Computed values

α-cristobalite SiO2(101) with 4.9 single silanols per nm², surface O atom (bonded to Si, and to Hf of the adsorbate; 0.4 Å below the adsorbate-free surface's top heavy atom) beside the adsorbed product of the step O-HfCl3* + iPrOH → O-HfCl2(OiPr)* + HCl (earlier: HfCl4 binds at O-H and loses Cl as HCl), coverage 0.61 per nm² by PBEsol ΔSCF on r2SCAN+rVV10 geometries (remark: its lab check passed, but had no case like this; the product may have lower forms) → O 1s core-level binding energy (CLBE, from the surface's pre-adsorption vacuum level, aligned to one measured peak) 537.06 eV, O 1s core-level shift with respect to the substrate line -0.88 eV